First-principles data

| Formula | Space group | System | Theory | Remark | Result | observed |
|---|---|---|---|---|---|---|
| LiSc8N4H7F20 | P1 | - | DFT (r2SCAN) | - | theoretical band gap Eg 3.70 eV | - |
| B2AsP | R3m | - | hybrid DFT (HSE06) | - | theoretical band gap Eg 1.53 eV | - |
| Rh4As3Se5 | R3 | - | DFT (r2SCAN) | - | density 7.96 g/cm^3; energy above the convex hull of competing phases 30 meV/atom; atomization energy per atom 4.19 eV atom⁻¹; DOS at the Fermi level 0.40 per eV per atom | - |
| InMg11Se4S8 | P1 | - | r2SCANh | - | theoretical E_gap with SO coupling 1.38 eV; energy above the convex hull of competing phases 78 meV/atom | - |
| VSbO4 | C2/c | - | hybrid DFT (HSE06) | - | theoretical direct band gap 2.94 eV | - |
| monoclinic BIT | - | - | hybrid DFT (HSE06) | - | theoretical band gap Eg 3.83 eV | Bi4Ti3O12 (phase not stated): band gap 3.1 eV |
| ordered IrIn0.5Ga0.5 | P4/mmm | - | a learned potential, on a structure that the potential relaxed and DFT didn't | - | volume of the MLFF-optimized structure without DFT optimization 15.09 Å³/atom; MLFF formation energy E_form of the MLFF-optimised structure without DFT re-optimisation -0.322 eV atom⁻¹; energy relative to competing phases from a machine-learning potential, on a geometry optimized with the potential but not with DFT 14 meV/atom | - |
| Be3SeS2 | Pmc21 | - | hybrid DFT (HSE06) | - | enthalpy of formation -1.09 eV atom⁻¹ | - |
| Ni7CuLa16O32 | P-1 | - | r2SCAN+U | - | theoretical band gap Eg 1.84 eV | - |
| Cs2Cd3S5 | C2 | - | r2SCANh | - | mean atomic volume 30.5 Å³/atom | - |
| Rh3Mn4Te4 | I-42m | - | DFT (r2SCAN) | - | net magnetization 1.55 μ_B/atom | - |
| In15EuTe7Se16I | P1 | - | r2SCAN+rVV10 | the magnetic order is undecided | site magnetic moment (max.) 6.85 μ_B; μ_0M_s 0.06 T; FM stabilisation energy against the most favourable competing order 0.0 meV per magnetic atom | - |
| PtYAs | P63/mmc | - | DFT (r2SCAN) | - | incompressibility 122 GPa | - |
| Ta3Ti8C11 | I4/mmm | - | DFT (r2SCAN) | - | density 7.64 g/cm^3; energy above the convex hull of competing phases 24 meV/atom; atomization energy per atom 7.53 eV atom⁻¹; DOS at the Fermi level 0.18 per eV per atom | - |
| Ta4AlCuTe4 | P422 | - | r2SCAN+rVV10 | - | theoretical band gap Eg 0.00 eV | - |
| GaGd3O | Pm-3m | - | DFT (r2SCAN) | - | incompressibility 85 GPa | - |
| ZnYCaSbTe2(0001) surface | R-3m | - | DFT (r2SCAN) | - | γ_surf 0.03 J m-2 | - |
| SnInAsO6 | P-31c | - | r2SCAN+rVV10 | - | mean atomic volume 11.2 Å³/atom | - |
| Al2Mn4Bi2PbCaO16 | Pm | - | r2SCAN+rVV10 | - | mean atomic volume 12.0 Å³/atom | - |
| GaCuK2S3 | C2/m | - | r2SCANh | - | mean atomic volume 26.8 Å³/atom | - |
| Rh2Mg5Ca4O4 | I4/mmm | - | r2SCAN+rVV10 | - | surface energy for the energetically favored orientation and termination 0.49 J m-2; Φ (lowest-energy face, lowest-energy termination) 3.37 eV | - |
| In8Ge6O20(BO4)(PO4) | P1 | (-212) surface | DFT (r2SCAN) | may be polar | γ_surf 1.04 J m-2 | - |
| TiAl3Rb3O8 | Pnma | - | r2SCAN+rVV10 | - | enthalpy of formation -2.96 eV atom⁻¹ | - |
| Au2NbTi2B4 | P-3m1 | - | DFT-PBEsol | - | incompressibility 207 GPa | - |
| Hf3Sn2C2 | P-3m1 | - | DFT (r2SCAN) | - | incompressibility 140 GPa | - |
| HfBa26CO26 | Fm-3m | - | r2SCAN0 | - | density 6.20 g/cm^3; energy above the convex hull of competing phases 60 meV/atom | - |
| cupric molybdate-III | - | - | r2SCAN+U+rVV10 | - | enthalpy of formation -1.56 eV atom⁻¹ | formation enthalpy -226.6 kcal/mol |
| Re2MgN4 | P-3m1 | - | DFT (r2SCAN) | - | density 10.29 g/cm^3; energy above the convex hull of competing phases 276 meV/atom; atomization energy per atom 5.40 eV atom⁻¹; DOS at the Fermi level 0.09 per eV per atom | - |
| ZnP2O6N2H6 | P-3 | - | hybrid DFT (HSE06) | - | theoretical band gap Eg 6.98 eV | - |
| CuTiRuO6 | P42nm | - | DFT (r2SCAN) | - | G-modulus 64 GPa; E 173 GPa | - |
| TlAg3Mg4 | P4/mmm | - | DFT (r2SCAN) | - | mean atomic volume 19.5 Å³/atom | - |
| PaOI3 | Cmcm | - | r2SCAN+rVV10 | - | mean atomic volume 35.0 Å³/atom | - |